crystal	symmetry	system	theory	result
Zr$_3$Co$_8$Cu	#160	-	r2SCAN	formation energy -0.2 eV per atom
α-Li$_3$AlH$_6$	-	-	HSE06	calculated least direct gap 4.91 eV
Fe$_5$Ir$_4$	#139	-	r2SCAN	largest atomic moment 3.11 μB; magnetisation 0.00 T; size of the spin polarisation at Fermi level 0.00 %; lead of parallel spins over the best other order -35 meV per magnetic atom
Co$_5$Rh	#8	-	PBEsol	formation energy 0.0 eV per atom
Sr10Sb4O3	I4/mmm	-	PBEsol with the coupling to phonons	Sommerfeld coefficient γ 26.35 mJ/(mol K²)
double perovskite La$_2$MgGeO$_6$	-	-	HSE06	calculated least direct gap 6.24 eV; calculated band gap with spin-orbit coupling 6.10 eV; density 6.69 g/cm³; energy above competing phases 3 meV/atom
zinc-blende MgTe	-	-	AMSET without the carriers' screening of phonons (r2SCAN's bands fitted to HSE06's, with spin-orbit coupling)	share of polar phonons in the pure crystal's scattering of electrons at 600 K 95 %; ratio of the best axis's peak power factor with electrons at 600 K by AMSET to the worst axis's at that doping 1.0; peak power factor with electrons at 600 K by AMSET along the best axis 9.2 μW/(cm K²); conductivity with 10¹⁹ electrons per cm³ at 600 K by AMSET 90 S/cm; mobility with 10¹⁹ electrons per cm³ at 600 K by AMSET 56 cm²/(V s)
Pd8AuTe2	C2/m	-	r2SCAN	width of the hyperbolic range of photon energy 0.00 eV; chroma C* 1.8; lightness L* 81; redness a* 1; yellowness b* 1; least plasma energy over polarisations 3.36 eV
Ba$_3$Fe$_2$O$_6$	#14	-	r2SCAN+U	calculated band gap 3.0 eV
Ag2HgSnS4	Pmn21	-	r2SCAN+rVV10	static dielectric constant 14
trirutile Al$_2$TeO$_6$	-	-	r2SCAN	formation energy -2.4 eV per atom
BaFeF$_4$	#36	-	r2SCAN+U	shear modulus 24 GPa; Young's modulus 64 GPa
Ge2TeS	Pm	-	r2SCAN+rVV10	magnetic moment 0.0 μB per atom
Mo$_6$FeNi$_3$N$_2$	#4	-	r2SCAN	shear modulus 128 GPa; Young's modulus 334 GPa
Y2GeO5	C2/c	(10-1) surface	r2SCAN	ionization energy 7.2 eV
KAlSb$_4$	#62	-	AMSET without the carriers' screening of phonons (r2SCAN's bands fitted to HSE06's, with spin-orbit coupling)	Seebeck coefficient with 10¹⁹ electrons per cm³ at 600 K by AMSET -240 μV/K; rate at which polar phonons scatter electrons in the pure crystal at 600 K 37.3 per ps; share of polar phonons in the pure crystal's scattering of electrons at 600 K 85 %; conductivity with 10¹⁹ electrons per cm³ at 600 K by AMSET 234 S/cm